| Formula | Theory | Energy relative to the starting structure [eV] |
|---|---|---|
| Si: silicon with 2 P added and 3 Si removed, structure 256dfe | PBEsol | 0.40 |
| ZrO2: monoclinic ZrO2 with 1 C and 2 Y added, and 2 Zr removed, structure 665d52 | PBEsol | -0.31 |
| C: diamond with 1 S, 2 Si and 1 H added, and 3 C removed, in charge state −1, structure 457a9f | PBEsol | -0.87 |
| polar o-phase HfO2 with 2 extra Si, 2 missing Hf, 1 missing O and a net charge of +2 (model 415781) | PBEsol | -0.16 |
| Ru: the Ru(0001) surface with 2 O and 1 H added, structure d7c77b | r²SCAN | -0.94 |
| SiC: 4H-SiC with 3 Cl and 1 Si added, in charge state +2, structure 09adaf | PBEsol | 2.29 |
| Al2O3: α-Al2O3 with 1 O and 4 H added, in charge state +2, structure 0f4edf | PBEsol | -1.19 |
| SiO2: α-quartz with 1 N and 2 Si added, and 1 O removed, in charge state −1, structure 263fb5 | r²SCAN | -1.80 |